r²SCAN run on α-cristobalite SiO₂(101) with a single-silanol density of 4.9 nm⁻², plus 3.7 HCl/nm², recoil ejection of H from the surface, kick along the outward normal to the H atom and not to its ligands, which has 1 H-Cl bond to the surface or its ligands and lies 0.40 Å below the highest atom, 1.63 nm² cell at 0 K finished: length of its H-Cl bond to the surface or its ligands (before the kick) = 1.37 Å, initial Bader charge of the H recoil atom = 0.41 e, average net atomic charge (Bader) per Cl atom bonded to it before the recoil is applied = -0.48 e